formula & symmetry & case & theory & remark & result \\
\hline
free pair of neutral argon and chromium atoms & - & lowest electronic state found, spin-unrestricted & scalar-relativistic LDA & unlike r2SCAN's & net number of unpaired electrons at 1.8 Å 4 \\
HfP2 & Pnma & r2SCAN structure, axes b < a < c & PBEsol & - & (ρ₀λ)_a, constant mean free path 41.4 ×10⁻¹⁶ Ω m²; b-axis ρ₀λ figure of merit in the constant-mean-free-path approximation 65.7 ×10⁻¹⁶ Ω m²; ρ₀λ product along c (constant mean free path approximation) 105 ×10⁻¹⁶ Ω m²; resistivity × mean free path (constant MFP, based on direction-averaged conductivity) 61.4 ×10⁻¹⁶ Ω m² \\
gas-phase reaction Ti(NHtBu)(OMe)3 → Ti(NH2)(OMe)3 + Me2C=CH2 & - & - & ωB97M(2)//PBE0-D3(BJ) & not checked against measurements & ΔH‡_298K for a single step 289.4 kJ/mol \\
SiO2 & P3121 & α-quartz structure, in tension along [0001], other stresses relaxed & r²SCAN & past the first instability in r2SCAN & ε_trans (⊥ load, ⊥ [2-1-10]) at ε_axial = +47.5% -11.4 % \\
aqueous oxidation of the Si-H bond of Si-H at a corner of a ten-atom cage cut from silicon and capped with H, as on a (111) face (a cluster model of silicon) by H2O2 & - & 3 further explicit waters, etchant at 1 mol/L, multistep oxidation & ωB97M-V/SMD//B3LYP-D4 & this method missed its lab check & complexation free energy at 25 °C (reactant complex minus separated reactants) 27.7 kJ/mol; Gibbs free energy change for forming the intermediate adduct from the separated reactants at 25 °C 105.9 kJ/mol; ΔG(TS2) vs. separated reactants (H–O forming, Si–H and O–O breaking, 25 °C) 145.6 kJ/mol; product-complex free energy at 25 °C, referenced to the free reactants -378.8 kJ/mol \\
reaction Al(CH3CH(CH2)CH3)(hfac)* → Al(CH3CH(CH2)CH3)* + hfac* on Al-terminated θ-CuAl2(001) & - & hfac: hexafluoroacetylacetonate & optB88-vdW//rev-vdW-DF2 & the same calculation in rev-vdW-DF2 missed its lab check; the barrier may be too low, as DFT didn't follow the whole path & forward activation barrier from the adsorbed reactant 1.37 eV \\
β-Si3N4(0001) with 6.0 NH2 and 6.0 NH per nm² & - & etch step (*N)2(*NH)Si(NH2) + HF(g) → (*N)2SiF(NH2)···*NH2 (HF adding across the Si-N back bond (to *NH), with a neighbouring group of the surface as the proton's relay), 1.50 nm² cell & RPBE//r2SCAN+rVV10 & not checked against measurements & initial-state adsorption energy E_ads (negative values indicate binding) -0.50 eV; reaction energy ΔEr from the isolated reactants to the product 0.87 eV \\
Mo5Si3 & I4/mcm & 0.2 at.% excess Si & PBEsol + transition-state theory with r2SCAN vibrations & the same calculation in r2SCAN missed its lab check on diffusion in compounds; a lower path may exist & Ea of Si net-transport diffusivity (not tracer) at 300 °C, ⊥ c 5.19 eV; log10 of the mass-transport (not tracer) diffusion coefficient of Si in cm²/s at 100 °C in the basal plane -69.9; log10 of the mass-transport (not tracer) diffusion coefficient of Si in cm²/s at 300 °C in the basal plane -46.0; log10 of the mass-transport (not tracer) diffusion coefficient of Si in cm²/s at 400 °C in the basal plane -39.2 \\
reaction Ir(MeCp)(cod)* + O* → Ir(cyclo[C(CH2)CHCHCHCH])(cod)* + OH* on Ir(111) & - & cod: 1,5-cyclooctadiene & optB88-vdW//rev-vdW-DF2 & this method puts whole depositions too far uphill & reaction energy with each species adsorbed separately -2.42 eV \\
3C-SiC & F-43m & Mo on Si's site & HSE06 & - & zero-phonon transition energy for hole capture by the q = 0 defect 1.28 eV; structural relaxation energy after a defect of charge 0 captures a hole 0.31 eV; mean phonon energy ħω for hole capture at q = 0 93 meV; Huang–Rhys factor S (lower bound, hole capture, q = 0) 3.3; classical barrier for nonradiative hole capture in charge state 0 0.76 eV; free-to-bound emission peak (radiative hole capture, initial q = 0) 0.97 eV \\
Zn2SiO4 (amorphous) & - & reaction Si-O + H2O → Si-OH + H-O of one molecule with one Si-O bond, lowest found in a search over such bonds & rev-vdW-DF2 on r2SCAN+rVV10 geometries & the same calculation in r2SCAN+rVV10 missed its lab check on reaction energies; a learned potential made the glass; the search is unsure in glasses with a metal & energy of the product minus that of the free molecule plus the empty glass -1.80 eV \\
bare Mo(110) & - & C atom (bonded to 2 H, C and Ru; one of 2 alike) of intact adsorbed tricarbonyl(2,3-dimethylbutadiene)ruthenium, coverage 0.89 per nm² & r2SCAN ΔSCF on r2SCAN+rVV10 geometries & not checked against measurements; at best metastable, as a reacted form is lower & core-level C 1s binding-energy shift (relative to C bonded to 2 H, C and Ru in gaseous Ru(dmbd)(CO)3, after adding the adsorbate-free surface's work function) -1.51 eV; initial-state part of the C 1s shift (relative to C bonded to 2 H, C and Ru in gaseous Ru(dmbd)(CO)3, after adding the adsorbate-free surface's work function) 0.55 eV; final-state (screening) part of the C 1s shift (relative to C bonded to 2 H, C and Ru in gaseous Ru(dmbd)(CO)3, after adding the adsorbate-free surface's work function) -2.06 eV \\
(111)-oriented germanium in which every top surface atom carries one H atom & - & etch step (*Ge)3GeH + HF(g) + NH3(g) → (*Ge)3GeF + H2(g) + NH3(g) (HF replacing H, with NH3 as the proton's relay), 1.25 nm² cell & r2SCAN+rVV10 & not checked against measurements & E(slab with both reactants co-adsorbed) − E(slab) − ΣE(isolated molecules) -0.90 eV; E_rxn (non-interacting products minus non-interacting reactants) -0.40 eV; final-state energy relative to the separated reactants (products still adsorbed) -0.65 eV; energy change on desorption of both gaseous product molecules 0.25 eV \\
wurtzite GaN & P63mc & Mo on Ga's site, charge +3 & r²SCAN & - & minimum principal value of the onsite force-constant tensor Φii of the molybdenum atom 39.1 eV/Å²; Mo self-force constant in the principal direction of intermediate stiffness 42.4 eV/Å²; on-site force constant of Mo along the stiffest direction 42.4 eV/Å² \\
HfO2 & P21/c & baddeleyite structure, axes a < b < c, β = 100°, in tension along [100], other stresses relaxed & HSE06 on r2SCAN geometries & the same calculation in r2SCAN missed its lab check & ideal strength in tension, estimated at the strain where the r2SCAN stress peaks 28.0 GPa \\
amorphous SiOCN with 11 at.% H (Si40O40N18C10H14 model) & - & reaction Si-N + H2 → Si-H + H-N of one molecule with one Si-N bond, at one 1.73 Å bond picked for a low transition state, with the attacked Si bonded to 2 O, 1 N and 1 C, and the leaving N to 3 Si at angles of 107° and 135° to the bond & r2SCAN+rVV10 & this method missed its lab check on reaction energies; the glass is a bond-switching model; the attacked bond doesn't fully break & energy of the product minus that of the free molecule plus the empty glass 1.47 eV \\